* α-Al2O3 in No. 167, complex of an oxygen vacancy and a carbon-for-aluminum substitution, M_tot = 1 μ_B at q = 0, M_tot = 2 μ_B at q = -1: DFT-HSE06 (remark: it has rearranged away from the named sites; one charge is never the lowest (negative U); the same atoms are lower as another defect; such energies were too low in their lab check) vertical excitation energy from the defect level to the CBM, initial charge state -1 5.68 eV, classical (Franck-Condon) emission energy for radiative hole capture at charge -1 2.43 eV
* AlN, complex of a hydrogen interstitial and a calcium-for-aluminum substitution, energetically preferred configuration in each charge state: DFT-HSE06 (remark: not checked against measurements) V_rel (q = 0) 13.7 Å^3, strain derivative of the formation energy in charge state 0 under tensile biaxial strain in the (001) plane -308 meV/%, strain coefficient of the formation energy for uniaxial stress along [100], tension positive, charge state q = 0 -109 meV/%
* non-crystalline HfO2 carrying 6.7 OH per nm² of surface, Ti atom (bonded to 4 O, and to 2 O of the surface) of intact adsorbed Ti(OMe)4, surface coverage 0.84 nm⁻²: PBEsol ΔSCF on r2SCAN+rVV10 geometries (remark: its lab check passed, but had no case like this; one small patch, and a learned potential made the glass; its calibration, in a metal, may not carry over; a bond of the surface opens; less sure, as electrons probably drifted into a level that the hole pulls down; less sure for a transition metal in a compound) EB(Ti 2p3/2) (adsorbate-free surface E_vac = 0, calibrated to one experimental line) 461.90 eV
* substitutional C on an O site with added H near the amorphous HfO2/amorphous In3GaZn2O8 interface, a-In3GaZn2O8 side of interface 1, d = 2.5 Å: HISS (remark: one site in one model; includes a wider rearrangement of the stack; not checked against measurements) energy released on binding a free H atom, with the defect in charge state +1 both before and after 3.12 eV, energy released on binding a free H atom, with the defect in charge state 0 both before and after 3.30 eV